aqueous oxidation of the Si-H bond of Si(OSiH3)(SiH3)2-H (a cluster model of silicon's native oxide) by H2O2 with F⁻, multi-step oxidation pathway, 3 extra explicit waters, 1 mol L⁻¹ pre-associated etchant by ωB97M-V/SMD//B3LYP-D4 (remark: this method missed its lab check; the change with temperature is unreliable) => ΔG‡(80 °C, largest rise from reactants or any earlier minimum) 108.9 kJ/mol, lg(k/s⁻¹) per bond from Eyring theory at 80 °C and c(preassociated etchant) = 1 mol/L -3.2
(11-20) face of 4H-SiC terminated by hydrogen, reaction NH3(g) + H* → NH2* + H2(g) (exchange with a surface group; the two bonds swap partners) at a surface Si atom, calculated in a cell of 1.07 square nanometers by transition-state theory on HSE06-D3(BJ)//r2SCAN+rVV10 with a ωB97M-V cluster correction (remark: not checked against measurements) => log10 of the barrier-crossing rate in s⁻¹ per vacant site from the gas phase at 1100 °C and 1 Torr -5.0, log10 of the barrier-crossing rate in s⁻¹ per vacant site from the gas phase at 1350 °C and 1 Torr -3.6, log10 of the barrier-crossing rate in s⁻¹ per vacant site from the gas phase at 1600 °C and 1 Torr -2.6
amorphous InZnO_x (In/Zn = 1/1), O atom (bonded to 2 In and 2 Zn; 3.06 Å from the defect) at an O vacancy holding two H (charge +2; as one H on metal and a hydroxyl; the missing O was bonded to 3 In and 1 Zn; nearest metals Zn at 1.8 Å, In at 2.2 Å, In at 2.3 Å, In at 2.8 Å and In at 3.0 Å) by r²SCAN (remark: such values missed their lab check; a learned potential made the glass) => ¹⁷O quadrupole coupling C_Q (eQV_zz/h) 3.31 MHz, η (EFG) 0.89
amorphous GaZnO_x (Ga/Zn = 5/1), O atom (neighbours Ga at 1.80 Å (which has 3 O), Ga at 1.91 Å (5 O), Ga at 1.95 Å (5 O); 3.27 Å from the defect) at an O vacancy holding one H (charge 0; as H on metal; the missing O was bonded to 2 Ga and 1 Zn; nearest metals Ga at 1.6 Å, Ga at 1.9 Å, Zn at 2.3 Å, Ga at 3.0 Å and Ga at 3.3 Å) by LAK on r2SCAN geometries (remark: not checked against measurements; a learned potential made the glass; this form is never the stable one in HSE06) => oxygen-17 isotropic hyperfine coupling (HFC) -45.4 MHz, smallest-magnitude principal value of the ¹⁷O hyperfine tensor -35.1 MHz, oxygen-17 principal hyperfine parameter A of intermediate magnitude -35.4 MHz, ¹⁷O hyperfine principal value (largest in magnitude) -65.7 MHz
HfZrO4 in P-1, Gd on Hf's site, an ordered alloy by HSE (remark: the host's gap may be too narrow; not checked against measurements; 4f levels left out) => transition level (+/-) above E_v 0.85 eV, transition level (+/-) below E_c 4.60 eV
amorphous mixed oxide of indium, gallium and zinc in the atomic proportions 2:1:1, O atom (neighbours Zn at 1.98 Å (which has 5 O), In at 2.07 Å (6 O), In at 2.08 Å (4 O); 2.6 Å from the defect) at an O vacancy with one H 3.4 Å away (charge 0; as H on metal; the missing O was bonded to 3 In and 1 Zn; the metals nearest to the vacant site are Ga at 1.7 Å, In at 1.8 Å, In at 2.3 Å, Zn at 2.9 Å and In at 3.6 Å) by HSE06 on r2SCAN geometries (remark: a learned potential made the glass; this form is never the stable one in HSE06) => spin-up minus spin-down s-electron count in the atomic PAW sphere 0.006 electrons, atomic p spin population (PAW sphere) 0.061 electrons
beta-Ga2O3 in C2/m, Ca on Ga's site next to a vacancy of O, on the O site with 3 Ga neighbours at a mean 1.91 Å and the Ga site with 6 O neighbours at a mean 2.00 Å, net spin 1 μB at charge 0 and 0 μB at charge -1, in a metastable form at charge -1 by DD-r2SCAN (remark: one charge is never the lowest (negative U); the host also self-traps holes; from an extrapolated curve; such barriers missed their lab check, and real ones can be far lower) => classical h⁺ capture barrier (CCD curve crossing, q_initial = -1) 1.29 eV
pristine bixbyite-type In2O3(111), C atom (bonded to 3 H and Si; C-Si 1.88 Å) of intact adsorbed SiMe2(NMe2)2, surface coverage 0.56 nm⁻² by HSE06 ΔSCF on r2SCAN+rVV10 geometries (remark: not checked against measurements) => C 1s core-level shift with respect to C bound to 3 H and Si in gaseous bis(dimethylamino)dimethylsilane 0.60 eV
Tl-doped 3C-SiC (F-43m) with 6.25% of the C sites substituted (3.0×10²¹ cm⁻³), periodically repeated neutral dopants, lattice constants fixed at the undoped r2SCAN values, no SOC by r²SCAN (remark: not checked against measurements) => band velocity relative to the undoped band's, corrected for the dopant array's band folding, valence band, at the level one hole per dopant would reach 1, retained unfolding weight (valence band, at the level for 1 hole per dopant) 55 %, fraction of valence-band states on Tl at the Fermi energy set by one hole per dopant 0.6 %, fraction of undoped valence-band states on the atom that the dopant replaces, at E_F for one hole per dopant 4.5 %
zirconium(IV) silicate in I4_1/amd, P_{Si}-V_{Zr}, global-minimum configuration found for each charge state by r²SCAN (remark: not checked against measurements) => relaxation volume for q = -3, E_F at the VBM 8.0 Å^3, relaxation volume for q = -3, E_F at the CBM -5.2 Å^3, change in formation energy per unit tensile biaxial strain in the (001) plane for charge state -3 with the Fermi level at the valence band maximum -125 meV/%, strain derivative of the defect formation energy for uniaxial stress along [100] (tensile strain positive), charge state -3, E_F at the VBM, minimum over defect orientations -79 meV/%, max. dE_f/dε over orientations (uniaxial stress ∥ [100], tensile ε > 0, q = -3, E_F = E_VBM) -40 meV/%
product complex of the gas-phase protolysis Rh(Me-amd)(CO)2 + N2H4 → Rh(NH2NH)(CO)2 + HMe-amd, singlet; HMe-amd: N,N'-dimethylacetamidine, Me-amd: N,N'-dimethylacetamidinate by PBE0-D3(BJ)//ωB97X-D3(BJ) (remark: not checked against measurements) => relative enthalpy at 298 K (vs. separated reactants) -26.1 kJ/mol
hafnium(IV) sulfide in P-3m1, 1T polytype, pulled in tension in the [0001] direction, other stresses relaxed by rev-vdW-DF2 (remark: the same calculation in r2SCAN+rVV10 missed its lab check) => ideal tensile strength (first maximum of the true stress) 1.60 GPa
Al(CH3CH(CH2)CH3)2(Me-amd) adsorbed on Al/Ru-terminated RuAl(110), Me-amd: N,N'-dimethylacetamidinate by rev-vdW-DF2 (remark: this method missed its lab check) => adsorption energy (negative values indicate binding) -2.63 eV, formation energy taking Al(s), CH4(g), NH3(g) and H2(g) as the reference states 5.81 eV
amorphous GaZnO_x (Ga/Zn = 1/1), Zn atom (bonded to 4 O at 1.96 to 2.09 Å), defect-free, melt-quenched sample 4 by LAK on r2SCAN geometries (remark: such values missed their lab check; a learned potential made the glass) => ⁶⁷Zn NQCC (C_Q) 12.9 MHz
hydroxylated α-cristobalite SiO2(101) with 4.9 single silanols per nm², reaction O-Ru(C5H5)* + O3 → O-Ru(C5H5O3)* (oxidant's insertion; following O-H* + RuCp2 → O-Ru(C5H5)* + CpH; the grafted Ru is bonded to one O and one OH of the surface), cell cross-section 1.63 nm² parallel to the surface by transition-state theory on HSE06-D3(BJ)//r2SCAN+rVV10 (remark: not checked against measurements; a barrierless path may exist; a spin crossing wasn't calculated; its electronic state is in doubt; one determinant describes ozone poorly) => log10 r (r in s⁻¹ per free site), from the gas phase at 1 Torr and 200 °C 1.7, log10 r (r in s⁻¹ per free site), from the gas phase at 1 Torr and 300 °C 1.7, log10 r (r in s⁻¹ per free site), from the gas phase at 1 Torr and 400 °C 1.8
a free-standing (011) film of 8 cation layers cut from polar orthorhombic (Pca21) HfO2, polar axis c, with 4 H2O taken up on each face per 37 Å² cell by PBEsol on r2SCAN+rVV10 geometries (remark: the same calculation in r2SCAN+rVV10 missed its lab check; includes the effect of the field from its faces' net charge; the bare film is only metastable) => ΔE per adsorbed H2O with respect to the clean film (negative when adsorption is favored) -1.257 eV
interstitial H in amorphous In-W oxide (In:W = 5:1), charge +1, as a hydroxyl whose O is bonded to In at 2.14 Å, In at 2.27 Å, In at 2.30 Å, with the next O 1.98 Å from H by r²SCAN (remark: a learned potential made the glass; this method's wavenumbers just missed their lab check) => ν_O-H (harmonic) 3544 cm^-1, bond length d(O-H) 0.975 angstrom, net atomic charge of H from Bader analysis 0.61 e
SnSiSeTe in SnS-type monolayer form, Si and Te up, Sn and Se down, lowest-energy 3×1 search result, polar form's cell, space group P1 by r2SCAN+rVV10 (remark: not checked against measurements; only roughly relaxed, and may have returned to the polar or another known form) => size of the electrostatic potential jump across it 0.44 V, vertical centre-to-centre distance between the highest and lowest atoms 5.13 angstrom
amorphous mixed oxide of indium, gallium and zinc in the atomic proportions 1:1:2, O atom (bonded to 2 Ga and 1 Zn; 3.11 Å from the defect) at an O vacancy with one H 2.2 Å away (charge -1; as H on metal; the missing O was bonded to 2 Ga and 1 Zn; the metals nearest to the vacant site are Ga at 1.6 Å, Zn at 1.7 Å, Ga at 2.7 Å, Zn at 3.1 Å and Zn at 3.2 Å) by r²SCAN (remark: such values missed their lab check; a learned potential made the glass; metals trap two of the electrons, and in HSE06 such forms are almost never as stable as charge +1; includes a lasting rearrangement of the glass) => ¹⁷O quadrupole coupling C_Q (eQV_zz/h) 4.12 MHz, η (EFG) 0.46
tetragonal rutile tin(IV) oxide, Ta_{Sn}-V_{Sn}, charge -2, spin 1/2, about C1 symmetry, nucleus: Ta with 6 O at 1.82 to 2.15 Å, part of the defect, 5.03 Å from the atom with the most spin by PBEsol on HSE06 geometries (remark: transition-metal guests' couplings missed their lab check; the PAW potential made test molecules' isotropic parts too large; the isotropic part lacks core polarization) => ¹⁸¹Ta isotropic hyperfine constant a -0.33 MHz
amorphous In-Zn oxide (In:Zn = 5:1), O atom (bonded to 4 In; 3.50 Å from the defect) at interstitial H (charge +1; as a hydroxyl; nearest metals In at 2.6 Å, In at 2.7 Å, In at 2.7 Å, In at 2.8 Å and In at 2.8 Å) by LAK on r2SCAN geometries (remark: such values missed their lab check; a learned potential made the glass) => ¹⁷O quadrupole coupling C_Q (eQV_zz/h) -2.45 MHz
hafnium(IV) carbide in Fm-3m, [100] tensile deformation with full transverse and shear relaxation by r²SCAN (remark: past the first instability in r2SCAN) => lateral strain in the [010] direction at 25% elongation -2.6 %
amorphous In-Ga-Zn oxide (In:Ga:Zn = 3:2:1), random atom, defect-free by LAK ΔSCF on r2SCAN geometries (remark: not checked against measurements; a learned potential made the glass) => In 3d BE shift vs. the defect-free film's In mean (average of 16 sites) 0.05 eV, XPS binding-energy shift of In 3d from the indium average in the defect-free film (lowest value among 16 sites) -0.53 eV, maximum ΔE_B(In 3d) over 16 sites, referenced to the mean for In in the defect-free film 0.48 eV, 1σ scatter in ΔE_B(In 3d) over 16 sites 0.25 eV, mean In 3d binding energy of the 7 sites bound to 5 O minus that of all In atoms in the defect-free film 0.17 eV, mean In 3d binding energy of the 8 sites bound to 6 O minus that of all In atoms in the defect-free film -0.08 eV
Mn6 cluster adsorbed on monolayer MoSe2, most stable configuration found, no reaction with the surface by rev-vdW-DF2 (remark: the same calculation in r2SCAN+rVV10 missed its lab check; rests on an intact structure that is metastable against reacting with the surface; its magnetic state differs between methods) => E_frag (4 + 2 atoms, fragments adsorbed) 2.46 eV, E_frag (3 + 3 atoms, fragments adsorbed) 2.31 eV